Within r2SCAN meta-GGA, RhCu$_3$Al$_6$ in P3m1, No. 156 is found to have a density of states within about 0.2 eV of the Fermi level of 0.163 states/eV per atom, a shear modulus (Hill average) of 86.23 GPa, a Young's modulus (Hill average) of 210.9 GPa, an elastic constant C11 of 235.9 GPa, an elastic constant C12 of 80.92 GPa and an elastic constant C13 of 50.00 GPa.

La$_2$TiN$_2$Te$_2$ in I4/mmm, No. 139 was studied in DFT-LDA, where its density of states within about 0.2 eV of the Fermi level equals 0.051 states/eV per atom.